DFT results

## B1 AlN, +2% equibiaxial strain in (111)
MACE-MPA-0 (machine-learned potential) results
energy relative to the unstrained cell: 13.09 meV/atom
mean in-plane stress, positive in tension: 11.98 GPa

## Na3Li3Cl4I2 [P2/m], -1.5% equibiaxial strain in (100)
PET-MAD-S 1.6+D3(BJ) (machine-learned potential) results
energy relative to the unstrained cell: 1.746 meV/atom
mean in-plane stress, positive in tension: -0.871 GPa

## FeNiP [Pm], (010) in-plane biaxial strain of +2%, no out-of-plane cell relaxation
PET-OMat-S (machine-learned potential) results
energy relative to the unstrained cell: 12.15 meV/atom
mean in-plane stress, positive in tension: 8.410 GPa

## Ba3ZrTi2O9 [P4/mmm], +3% shear strain between [110] and [001]
rigid-ion Morse (force field) results
energy relative to the unstrained cell: 4.176 meV/atom
shear stress: 3.295 GPa